Calculated properties

According to optB86b-vdW, a bilayer of α-In2Se3-type Ga2S3 (fourfold side down) on α-In2Se3-type Ga2S3 (fourfold side up) in AcBbA BaAcB stacking (anion positions in capital letters, lowest atomic plane first) (remark: not checked against measurements) has an interlayer shear mode of rigid layers of 14.5 cm-1 and an interlayer breathing mode of rigid layers of 28.7 cm-1.